DFT results

According to RPA@r2SCAN, wurtzite SiGe (space group P63mc) has an energy difference ΔE with respect to the zincblende phase of 16.70 meV atom⁻¹.
According to DFT (LDA), B8 beryllium telluride (remark: doubtful: it includes the strain energy of another functional's geometry) has an energy difference ΔE with respect to the zincblende phase of 449.3 meV atom⁻¹.
At the PET-OMAD-S (machine-learned potential) level, indium phosphide (InP) (space group P42/mnm, tetragonal) shows an energy difference ΔE with respect to the zincblende phase of 70.32 meV atom⁻¹.
At the PBEsol+D3 level, rock-salt MgSe (space group Fm-3m) shows an energy difference ΔE with respect to the zincblende phase of -120.2 meV atom⁻¹.